Simulation summary

MFM capacitor at 0 V (ferroelectric: tetragonal P4mm PbZr₀.₅Ti₀.₅O₃ (001), both electrodes: Rh (001)), 17 cation planes thick, ending in (Zr,Ti)O2, ordered alloy, fcc Rh strained to fit the film, abrupt single-domain model, planes counted from the interface that the polarization points away from | r²SCAN+rVV10 (remark: not checked against measurements; the electrode is strained by up to 6.0%) | DOS at the Fermi level in cation layer 7 3.7e-06 per eV per cation | DOS at the Fermi level in cation layer 8 5.5e-07 per eV per cation | DOS at the Fermi level in cation layer 9 5.9e-07 per eV per cation | DOS at the Fermi level in cation layer 10 1.6e-06 per eV per cation | DOS at the Fermi level in cation layer 11 8.2e-06 per eV per cation | DOS at the Fermi level in cation layer 12 2.2e-05 per eV per cation